Simulation summary

1. Al3Sc [Pm-3m], L12 structure, in tension along [211], other stresses relaxed: r²SCAN d(Al–Sc) of the most stretched bond at tensile strain ε = 12.5% 3.153 Å, d(Al–Sc) of the most stretched bond at tensile strain ε = 15% 3.207 Å